## HfN (Fm-3m, no. 225), rhodium diffusion by exchange with a vacancy, on the Hf sublattice, in a pair with one Hf vacancy
PBEsol on r2SCAN geometries results
remark: not checked against measurements; activation energies built on it missed their lab check
activation energy for migration in three dimensions: 2.83 eV
peak energy of the highest impurity–vacancy exchange step, measured from the most strongly bound impurity–vacancy pair: 0.97 eV

## orthorhombic Hf0.5Zr0.5O2 capacitor with TiN(111) electrodes and an excess of 5.6 oxygen atoms per nm², Hf atom (bonded to 1 H at 1.99 Å and 6 O at 2.04 to 2.39 Å; bonded to the added H; 2.7 Å into the orthorhombic Hf0.5Zr0.5O2 from the electrode's outer plane that the polarization points towards) at H on O's site (1.9 Å into the orthorhombic Hf0.5Zr0.5O2 from the electrode's outer plane that the polarization points towards) in a stack
r2SCAN ΔSCF results
remark: atoms' shifts narrowly missed their lab check; one small model of the interface; the oxide has a head-to-head domain wall; without the defect, a final state screened by an electron from the metal, up to 1 eV under the poorly screened one; a final state screened by an electron from the metal, up to 1 eV under the poorly screened one; the frozen core made Hf's shifts 21% too large in test molecules
Hf 4f binding energy shift with respect to the same atom without the defect: -1.11 eV

## monoclinic ZrO2 (P21/c, no. 14), La_Zr-v_O associate, most stable geometry for each charge state
r²SCAN results
remark: the supercell may bias an open shell's anisotropy; not checked against measurements
lowest principal elastic dipole moment at charge 0 (positive sign: defect expands the lattice): 3.4 eV
second-largest principal component of the elastic dipole tensor for charge state 0 (positive if the defect expands the lattice): 11.7 eV
largest eigenvalue of the defect force-dipole tensor at charge 0 (positive when the defect expands the lattice): 15.7 eV

## added Sb atom in a-Ni60Nb40, relaxed from the largest voids, site-averaged
r²SCAN results
remark: this method missed its lab check; a learned potential made the glass; single hops understate the barrier to diffusion
single-hop diffusion barrier, easiest hop: 1.67 eV

## amorphous oxide of Ga and Zn in the atomic ratio 5:1, O atom (of a hydroxyl; neighbours Ga at 1.82 Å (which has 4 O), Ga at 1.97 Å (6 O); H at 0.979 Å; 0.98 Å from the defect) at interstitial H (charge +1; as a hydroxyl; nearest metals Ga at 2.3 Å, Ga at 2.4 Å, Ga at 2.5 Å, Ga at 2.5 Å and Ga at 3.1 Å), 1 eV smearing, energy calibration from the experimental ZnO peak position
LAK with a full core hole on r2SCAN geometries results
remark: such values missed their lab check; a learned potential made the glass
E_onset (O K-edge, σ = 0.25 Mb): 534.17 eV
O K-edge XAS centroid (528–548 eV): 540.14 eV
O K-edge NEXAFS peak position (1st of 2): 537.5 eV
O K-edge XAS peak position (peak 2 of 2): 543.3 eV

## diffusion of the pair of substitutional Al and a vacancy on Ni sites along the (110) twin boundary in MnP-type NiSi
RPBE results
remark: not checked against measurements; a path might leave an antisite behind
E_m along [001]: 1.88 eV
E_m along [1-10]: 1.88 eV
lowest-direction migration energy relative to bulk: -0.07 eV
migration barrier in the easiest direction minus the bulk's, plus the segregation energy: -1.00 eV

## near-interfacial V_O defect containing 2 added H atoms, a-Al2O3 on a-SiO2, at a depth of 0.5 Å in amorphous SiO2 from interface 1
TASK results
remark: one site in one model; a metastable level in HSE06; the passivant doesn't stay bonded at the defect; a nearby site is lower; a lower state of another sort isn't counted; includes a wider rearrangement of the stack; the same calculation in HSE06 missed its lab check
(+2/+1) charge transition level above the a-Al2O3 VBM: 3.91 eV

## monoclinic Ga2O3, Fe_Ga-Mg_Ga associate, charge -1, spin 5/2, on the Ga site with 6 O at a mean 2.00 Å and the Ga site with 6 O at a mean 2.00 Å, about C1 symmetry, nucleus: O with 2 Ga at 1.83 to 1.93 Å and 1 Fe at 1.99 Å, 1.99 Å from the atom with the most spin
HSE results
atomic p spin population ρ_p (PAW sphere): 0.091 electrons

## initially bare ZrN(100) after substitution of 2.4 N/nm² by O, reaction N(surface) + H2O(g) + 1/2 H2(g) → O(surface) + NH3(g), 0.84 nm² surface cell
r2SCAN+rVV10 results
remark: not checked against measurements
avg. reaction energy, zero to current coverage: -0.33 eV
mean differential reaction energy over the coverage step from 1.2 per nm² to this coverage: -0.29 eV

## amorphous oxide of In and Zn in the atomic ratio 1:5, Zn atom (bonded to 4 O at 1.93 to 2.05 Å), pristine, quenched model 3
r²SCAN results
remark: such values missed their lab check; a learned potential made the glass
⁶⁷Zn NQCC (C_Q): -26.4 MHz
asymmetry η_Q of the quadrupole coupling tensor: 0.43

## amorphous 2:1:2 indium-gallium-zinc oxide, O atom (bonded to 2 In and 1 Zn; 2.67 Å from the defect) at an O vacancy holding two H (charge 0; as two H on metals; the missing O was bonded to 3 In and 1 Zn; nearest metals In at 2.0 Å, Zn at 2.1 Å, In at 2.2 Å, In at 2.3 Å and Zn at 3.6 Å)
r²SCAN results
remark: such values missed their lab check; a learned potential made the glass
¹⁷O quadrupolar coupling constant C_Q: 6.05 MHz
asymmetry η_Q of the quadrupole coupling tensor: 0.36

## unsaturated bond on a Ge atom bonded to three other Ge atoms, close to the interface of GeO2 on Ge(111), z = 0.8 Å into Ge, with z = 0 at interface 2
HSE results
remark: one site in one model; this method failed its lab check on Si and SiC
0/-1 CTL with respect to the VBM of Ge: 0.16 eV
separation of the Ge conduction-band bottom from the 0/-1 charge-state transition level, E_CBM − ε: 0.50 eV
(0/-1) charge transition level above the a-GeO2 VBM: 3.69 eV
depth of the (0/-1) defect level below the conduction band edge of amorphous GeO2: 1.50 eV